DFT results

At the GGA-PBEsol level, cubic Cs<sub>2</sub>VPbCl<sub>6</sub> (Fm-3m) (on the lattice of Cs2VPbBr6) shows a Voigt–Reuss–Hill shear modulus of 6.76 GPa, a Hill Young's modulus E<sub>H</sub> of 17.55 GPa, an elastic constant C<sub>11</sub> of 30.79 GPa, an elastic constant C<sub>12</sub> of 6.25 GPa, an elastic constant C<sub>44</sub> of 4.44 GPa and a max. atomic spin moment m<sub>s</sub> of 2.600 μ_B.
At the PET-MAD-S 1.6 (machine-learned potential) level, orthorhombic HfSi<sub>3</sub>C<sub>2</sub>Ge<sub>2</sub> (Cmm2) shows a Voigt–Reuss–Hill shear modulus of 38.66 GPa, a Hill Young's modulus E<sub>H</sub> of 104.3 GPa, a ν (Hill average) of 0.349, a polycrystalline longitudinal sound velocity of 5.460 km/s, a shear sound speed (polycrystalline) of 2.629 km/s and a Debye temperature from elastic constants of 349.0 K.
According to MACE-MPA-0 (machine-learned potential), tetragonal PtCuAl<sub>4</sub> (P4/mmm) has a Voigt–Reuss–Hill shear modulus of 40.63 GPa, a Hill Young's modulus E<sub>H</sub> of 108.1 GPa, an elastic constant C<sub>11</sub> of 183.9 GPa, an elastic constant C<sub>12</sub> of 38.23 GPa, an elastic constant C<sub>13</sub> of 79.75 GPa and an elastic constant C<sub>33</sub> of 199.1 GPa.
According to GFN1-xTB (tight binding), CuPt-ordered AlGaAs2 (R3m) has a Voigt–Reuss–Hill shear modulus of 29.03 GPa and a Hill Young's modulus E<sub>H</sub> of 75.22 GPa.
According to GGA-PBE, Ga3As2Bi (I-4m2) has a Voigt–Reuss–Hill shear modulus of 28.18 GPa, a Hill Young's modulus E<sub>H</sub> of 71.02 GPa, an elastic constant C<sub>11</sub> of 89.79 GPa, an elastic constant C<sub>12</sub> of 24.39 GPa, an elastic constant C<sub>13</sub> of 34.48 GPa and an elastic constant C<sub>33</sub> of 77.92 GPa.
At the PET-OMat-S (machine-learned potential) level, orthorhombic ScVW (Imma) shows a Voigt–Reuss–Hill shear modulus of 28.54 GPa, a Hill Young's modulus E<sub>H</sub> of 79.49 GPa, a ν (Hill average) of 0.393, a polycrystalline longitudinal sound velocity of 4.303 km/s, a shear sound speed (polycrystalline) of 1.809 km/s and a Debye temperature from elastic constants of 233.4 K.
According to MACE-MPA-0 (machine-learned potential), RhPt3O8 (P2/m) has a Voigt–Reuss–Hill shear modulus of 77.05 GPa and a Hill Young's modulus E<sub>H</sub> of 201.2 GPa.
At the MACE-MPA-0 (machine-learned potential) level, orthorhombic CSiO<sub>4</sub> (C222<sub>1</sub>) shows a Voigt–Reuss–Hill shear modulus of 61.81 GPa, a Hill Young's modulus E<sub>H</sub> of 134.0 GPa and a maximum phonon frequency at Γ (simulation cell) of 1184 cm⁻¹.
According to PET-OMAD-S (machine-learned potential), hexagonal LiNa<sub>2</sub>CuSe<sub>2</sub> (P-6m2) has a Voigt–Reuss–Hill shear modulus of 20.91 GPa, a Hill Young's modulus E<sub>H</sub> of 52.11 GPa, an elastic constant C<sub>11</sub> of 97.63 GPa, an elastic constant C<sub>12</sub> of 38.52 GPa, an elastic constant C<sub>13</sub> of 16.59 GPa and an elastic constant C<sub>33</sub> of 30.27 GPa.
At the PET-OMat-S (machine-learned potential) level, orthorhombic Au<sub>4</sub>PbSnP<sub>4</sub> (Amm2) shows a Voigt–Reuss–Hill shear modulus of 25.59 GPa and a Hill Young's modulus E<sub>H</sub> of 69.28 GPa.
According to GGA-PBEsol, cubic SrPbTi<sub>2</sub>O<sub>6</sub> (Fm-3m) has a Voigt–Reuss–Hill shear modulus of 107.1 GPa, a Hill Young's modulus E<sub>H</sub> of 270.2 GPa, an elastic constant C<sub>11</sub> of 333.6 GPa, an elastic constant C<sub>12</sub> of 116.1 GPa and an elastic constant C<sub>44</sub> of 106.1 GPa.
At the GGA-PBEsol level, cubic K<sub>2</sub>TaAsO<sub>6</sub> (Fm-3m) shows a Voigt–Reuss–Hill shear modulus of 139.2 GPa, a Hill Young's modulus E<sub>H</sub> of 337.4 GPa, an elastic constant C<sub>11</sub> of 403.7 GPa, an elastic constant C<sub>12</sub> of 90.56 GPa and an elastic constant C<sub>44</sub> of 128.8 GPa.
According to PET-OMat-S (machine-learned potential), monoclinic SnGe<sub>5</sub>Se<sub>2</sub>Te<sub>4</sub> (Cm) has a Voigt–Reuss–Hill shear modulus of 17.72 GPa, a Hill Young's modulus E<sub>H</sub> of 44.44 GPa, a ν (Hill average) of 0.254, a polycrystalline longitudinal sound velocity of 3.061 km/s, a shear sound speed (polycrystalline) of 1.758 km/s and a Debye temperature from elastic constants of 192.0 K.
At the PET-OMAD-S (machine-learned potential) level, Ca2La (Fd-3m) shows a Voigt–Reuss–Hill shear modulus of 48.87 GPa, a Hill Young's modulus E<sub>H</sub> of 108.5 GPa, an elastic constant C<sub>11</sub> of 122.8 GPa, an elastic constant C<sub>12</sub> of 8.17 GPa, an elastic constant C<sub>44</sub> of 43.92 GPa and a ν (Hill average) of 0.110.
At the SevenNet-0 (machine-learned potential) level, rhombohedral InScGaAlS<sub>6</sub> (R3) shows a Voigt–Reuss–Hill shear modulus of 25.40 GPa, a Hill Young's modulus E<sub>H</sub> of 68.69 GPa, an elastic constant C<sub>11</sub> of 120.4 GPa, an elastic constant C<sub>12</sub> of 67.75 GPa, an elastic constant C<sub>13</sub> of 52.39 GPa and an elastic constant C<sub>33</sub> of 114.0 GPa.
According to r2SCAN+rVV10, rhombohedral MoSTe (R3m) has a Voigt–Reuss–Hill shear modulus of 33.19 GPa, a Hill Young's modulus E<sub>H</sub> of 81.86 GPa, an elastic constant C<sub>11</sub> of 174.6 GPa, an elastic constant C<sub>12</sub> of 43.48 GPa and an elastic constant C<sub>13</sub> of 16.45 GPa.
At the GGA-PBEsol level, rhombohedral Zn<sub>2</sub>STe (R3m) shows a Voigt–Reuss–Hill shear modulus of 27.24 GPa, a Hill Young's modulus E<sub>H</sub> of 70.97 GPa, an elastic constant C<sub>11</sub> of 101.1 GPa, an elastic constant C<sub>12</sub> of 39.29 GPa and an elastic constant C<sub>13</sub> of 35.74 GPa.
At the PET-MAD-S 1.6+D3(BJ) (machine-learned potential) level, WMo3S6Se2 (Pmm2) shows a Voigt–Reuss–Hill shear modulus of 40.18 GPa, a Hill Young's modulus E<sub>H</sub> of 97.04 GPa and a ν (Hill average) of 0.207.
According to GFN1-xTB (tight binding), rhombohedral GeSn<sub>9</sub> (R3m) has a Voigt–Reuss–Hill shear modulus of 18.22 GPa, a Hill Young's modulus E<sub>H</sub> of 49.56 GPa, an elastic constant C<sub>11</sub> of 86.54 GPa, an elastic constant C<sub>12</sub> of 46.24 GPa, an elastic constant C<sub>13</sub> of 44.48 GPa and an elastic constant C<sub>33</sub> of 88.57 GPa.
According to PET-OMat-S+D3(BJ) (machine-learned potential), InGaP2 (P3m1) has a Voigt–Reuss–Hill shear modulus of 37.08 GPa, a Hill Young's modulus E<sub>H</sub> of 94.67 GPa, an elastic constant C<sub>11</sub> of 119.7 GPa, an elastic constant C<sub>12</sub> of 50.13 GPa, an elastic constant C<sub>13</sub> of 35.09 GPa and an elastic constant C<sub>33</sub> of 157.0 GPa.
At the PET-OMat-S (machine-learned potential) level, trigonal CdCu<sub>2</sub>O<sub>3</sub> (P3m1) shows a Voigt–Reuss–Hill shear modulus of 14.93 GPa, a Hill Young's modulus E<sub>H</sub> of 42.86 GPa, an elastic constant C<sub>11</sub> of 142.9 GPa, an elastic constant C<sub>12</sub> of 95.28 GPa, an elastic constant C<sub>13</sub> of 85.17 GPa and an elastic constant C<sub>33</sub> of 176.0 GPa.
At the SevenNet-l3i5 (machine-learned potential) level, rhombohedral Nb<sub>3</sub>N<sub>2</sub> (R-3m) shows a Voigt–Reuss–Hill shear modulus of 66.55 GPa, a Hill Young's modulus E<sub>H</sub> of 179.2 GPa, an elastic constant C<sub>11</sub> of 281.0 GPa, an elastic constant C<sub>12</sub> of 117.0 GPa, an elastic constant C<sub>13</sub> of 167.0 GPa and an elastic constant C<sub>33</sub> of 294.0 GPa.
At the EAM (force field) level, monoclinic Fe<sub>3</sub>Co<sub>3</sub>PtNi<sub>5</sub> (Pm) shows a Voigt–Reuss–Hill shear modulus of 59.36 GPa, a Hill Young's modulus E<sub>H</sub> of 159.5 GPa, a ν (Hill average) of 0.344, a polycrystalline longitudinal sound velocity of 4.941 km/s, a shear sound speed (polycrystalline) of 2.411 km/s and a Debye temperature from elastic constants of 359.5 K.
According to SevenNet-0 (machine-learned potential), monoclinic Ta<sub>5</sub>MoC<sub>6</sub> (C2/m) has a Voigt–Reuss–Hill shear modulus of 108.8 GPa, a Hill Young's modulus E<sub>H</sub> of 292.9 GPa, a ν (Hill average) of 0.346, a polycrystalline longitudinal sound velocity of 5.891 km/s, a shear sound speed (polycrystalline) of 2.857 km/s and a Debye temperature from elastic constants of 428.0 K.
According to GGA-PBEsol, tetragonal In<sub>2</sub>AsSb (P-4m2) has a Voigt–Reuss–Hill shear modulus of 22.41 GPa, a Hill Young's modulus E<sub>H</sub> of 58.42 GPa, an elastic constant C<sub>11</sub> of 83.02 GPa, an elastic constant C<sub>12</sub> of 26.38 GPa, an elastic constant C<sub>13</sub> of 39.45 GPa and an elastic constant C<sub>33</sub> of 69.41 GPa.
According to MACE-MPA-0 (machine-learned potential), tetragonal LaPbAlNbO<sub>6</sub> (P4<sub>2</sub>/mmc) has a Voigt–Reuss–Hill shear modulus of 66.84 GPa, a Hill Young's modulus E<sub>H</sub> of 179.4 GPa, a maximum phonon frequency at Γ (simulation cell) of 706.0 cm⁻¹, a relative energy E<sub>rel</sub> (reference: F-43m ordering) of 17.02 meV atom⁻¹, a ν (Hill average) of 0.342 and a polycrystalline longitudinal sound velocity of 6.113 km/s.
At the SevenNet-l3i5 (machine-learned potential) level, Ti6GaAs (P-6m2) shows a Voigt–Reuss–Hill shear modulus of 23.62 GPa, a Hill Young's modulus E<sub>H</sub> of 67.05 GPa, an elastic constant C<sub>11</sub> of 165.6 GPa, an elastic constant C<sub>12</sub> of 139.5 GPa, an elastic constant C<sub>13</sub> of 113.3 GPa and an elastic constant C<sub>33</sub> of 183.9 GPa.
At the MACE-MPA-0 (machine-learned potential) level, monoclinic Ta<sub>4</sub>Ru<sub>2</sub>N<sub>3</sub> (C2/m) shows a Voigt–Reuss–Hill shear modulus of 90.25 GPa, a Hill Young's modulus E<sub>H</sub> of 240.1 GPa, a ν (Hill average) of 0.330, a polycrystalline longitudinal sound velocity of 5.028 km/s, a shear sound speed (polycrystalline) of 2.533 km/s and a Debye temperature from elastic constants of 362.5 K.
According to PET-MAD-S 1.6 (machine-learned potential), monoclinic BaSrSi<sub>4</sub> (P2/m) has a Voigt–Reuss–Hill shear modulus of 32.45 GPa, a Hill Young's modulus E<sub>H</sub> of 80.42 GPa, a ν (Hill average) of 0.239, a polycrystalline longitudinal sound velocity of 4.985 km/s, a shear sound speed (polycrystalline) of 2.919 km/s and a Debye temperature from elastic constants of 331.7 K.
At the PET-OMAD-S (machine-learned potential) level, orthorhombic NbPtSi<sub>2</sub> (Pmmm) shows a Voigt–Reuss–Hill shear modulus of 60.57 GPa, a Hill Young's modulus E<sub>H</sub> of 165.0 GPa, a ν (Hill average) of 0.362, a polycrystalline longitudinal sound velocity of 5.294 km/s, a shear sound speed (polycrystalline) of 2.461 km/s and a Debye temperature from elastic constants of 340.0 K.
According to SevenNet-l3i5 (machine-learned potential), orthorhombic ZrV<sub>3</sub>Si<sub>8</sub> (C222) has a Voigt–Reuss–Hill shear modulus of 68.26 GPa and a Hill Young's modulus E<sub>H</sub> of 179.4 GPa.
According to SevenNet-0 (machine-learned potential), monoclinic CoIrRu<sub>2</sub>CuAl<sub>5</sub> (Pm) has a Voigt–Reuss–Hill shear modulus of 50.86 GPa, a Hill Young's modulus E<sub>H</sub> of 139.2 GPa, a ν (Hill average) of 0.369, a polycrystalline longitudinal sound velocity of 5.449 km/s, a shear sound speed (polycrystalline) of 2.484 km/s and a Debye temperature from elastic constants of 353.4 K.